DFT results

formula	space group	case	functional	result
SrCaTe2	R-3m	(10-14) surface, ending in SrCaTe2 over SrCaTe2	r²SCAN+rVV10	out-of-plane displacement of outer tellurium atoms (positive away from the slab centre) 0.07 Å; out-of-plane displacement of outer calcium atoms (positive away from the slab centre) -0.15 Å; out-of-plane displacement of outer strontium atoms (positive away from the slab centre) -0.05 Å
MgIr2	P63/mmc	(10-12) surface, ending in Mg over 2 Ir, Mg and Ir	DFT-r2SCAN	out-of-plane displacement of outer magnesium atoms (positive away from the slab centre) -0.32 Å
AgTeO5N	#60	(100)-oriented surface, O-terminated, with O and AgTeON beneath	DFT-r2SCAN	out-of-plane displacement of outer oxygen atoms (positive away from the slab centre) 0.07 Å
Ag3Mg4	#139	(103)-oriented surface, Ag-terminated, with Mg, Mg, Ag and Mg beneath	DFT-r2SCAN	out-of-plane displacement of outer silver atoms (positive away from the slab centre) -0.22 Å
BaFe2P4O14	#2	(001)-oriented surface, O-terminated, with PO beneath	r²SCAN+U	out-of-plane displacement of outer oxygen atoms (positive away from the slab centre) 0.09 Å
Al20Ti2La	#227	(110)-oriented surface, terminated by 1.5 Al (out of 5 Al), with a half-occupied layer of TiAl, 2 Al, 3.5 Al (out of 5 Al) and LaTiAl5 beneath	DFT-r2SCAN	out-of-plane displacement of outer aluminum atoms (positive away from the slab centre) -0.20 Å
calcium nitride fluoride	#227	(210)-oriented surface, Ca-terminated, with Ca2N2F2 beneath	DFT-r2SCAN	out-of-plane displacement of outer calcium atoms (positive away from the slab centre) -0.06 Å
Mo2Ga2C	P63/mmc	(10-10) surface, ending in Ga (out of MoGa) over Mo (out of MoGa) and C	DFT-r2SCAN	out-of-plane displacement of outer gallium atoms (positive away from the slab centre) -0.13 Å
cesium tellurate	#62	(001)-oriented surface, Cs-terminated, with 2 O beneath	DFT-r2SCAN	out-of-plane displacement of outer cesium atoms (positive away from the slab centre) -0.13 Å
Sn3In3Y10	#189	(10-11)-oriented surface, terminated by a half-occupied layer of YIn, with Y beneath	DFT-r2SCAN	out-of-plane displacement of outer yttrium atoms (positive away from the slab centre) -0.41 Å; out-of-plane displacement of outer indium atoms (positive away from the slab centre) -0.30 Å
MgKP	#129	(001)-oriented surface, K-terminated, with P beneath	DFT-r2SCAN	out-of-plane displacement of outer potassium atoms (positive away from the slab centre) -0.01 Å
cementite-type tricobalt carbide	-	(100)-oriented surface, Co-terminated, with C beneath	DFT-r2SCAN	out-of-plane displacement of outer cobalt atoms (positive away from the slab centre) -0.21 Å